Computed values

r2SCAN meta-GGA run on NiPd4Au2 in Cmmm finished: Ni-projected spin moment magnitude from a calculation with spin-orbit coupling = 1.12 μ_B
r2SCAN+rVV10 run on Y6FeBi2 in P-62m finished: Fe-projected spin moment magnitude from a calculation with spin-orbit coupling = 2.76 μ_B, net spin moment μ_S from a spin-orbit calculation = 0.58 μB per formula unit